First-principles data

tetragonal SrAuZn3 [I4mm, No. 107] / DFT (r2SCAN) / interband ε2 (0.5 eV) 58 / interband ε2 (0.75 eV) 36 / interband ε2 (1 eV) 41 / interband ε2 (1.25 eV) 38 / interband ε2 (1.5 eV) 24 / interband ε2 (2 eV) 13
YMg2Al [F-43m] / DFT (r2SCAN) / interband ε2 (3 eV) 14 / interband ε2 (5 eV) 4.0
Ca3ScAl8 [R3m] / DFT (r2SCAN) / interband ε2 (3 eV) 13 / interband ε2 (5 eV) 5.6
monoclinic Mg4Ir2In5 [P2/m, No. 10] / DFT (r2SCAN) / interband ε2 (3 eV) 12 / interband ε2 (5 eV) 3.9
tetragonal CaMg2In5 [I4/mmm, No. 139] / DFT (r2SCAN) / interband ε2 (3 eV) 6.4 / interband ε2 (5 eV) 2.4
rhombohedral Hf2Ni3Zn2 [R-3m, No. 166] / DFT (r2SCAN) / interband ε2 (3 eV) 11 / interband ε2 (5 eV) 12
cubic Pr5Ru3Al2 [I213, No. 199] / DFT (r2SCAN) / interband ε2 (0.5 eV) 53 / interband ε2 (0.75 eV) 41 / interband ε2 (1 eV) 28 / interband ε2 (1.25 eV) 26 / interband ε2 (1.5 eV) 30 / interband ε2 (2 eV) 27
tetragonal VCr2Mn [I4/mmm, No. 139] / DFT (r2SCAN) / interband ε2 (0.5 eV) 21 / interband ε2 (0.75 eV) 20 / interband ε2 (1 eV) 21 / interband ε2 (1.25 eV) 26 / interband ε2 (1.5 eV) 23 / interband ε2 (2 eV) 30